- (11-20)-oriented InAl2Sb3 surface [P3m1], 9.0 Å slab: HSE06@PBE calculated band gap E_g 1.36 eV
- TiV2MoSi8 [Pmm2]: DFT-PBE heat of formation -0.31 eV/atom
- Sn3PbGe4Si4 [P1]: DFT-PBEsol V/N 25.6 Å³ per atom
- Al6As5Sb [P3m1], Ge at the As position (site 2 of 5), with 5% germanium: DFT-PBEsol (remark: doubtful: the moment doesn't fit the electron count, so bands are partly filled on this k-mesh) calculated largest eigenvalue gap in the neighborhood of the Fermi level 0.575 eV, calculated electronic gap between occupied and empty levels 0.000 eV
- (110)-oriented zincblende Sn0.5Ge0.5 surface, 6.6 Å film with H-terminated surfaces: MACE-MPA-0 (machine-learned potential) surface formation energy with respect to the bulk and H2 molecules 0.385 J/m^2
- (001)-oriented sodium lanthanum oxide surface [I41/amd], 8.5 Å slab: DFT-PBE (remark: doubtful: the cell isn't fully relaxed) valence band maximum below the vacuum level 3.38 eV
- Mg4SnGeSi2N8 [P1], Sb at the Si position (site 1 of 2), sublattice concentration 1/4: DFT-PBEsol total magnetization of the cell 0.925 μB, highest spin moment of any atom 0.177 μB
- (100)-oriented HfTiMo2Si4 surface [C2/m], 18.8 Å slab: DFT-PBEsol electron work function 4.02 eV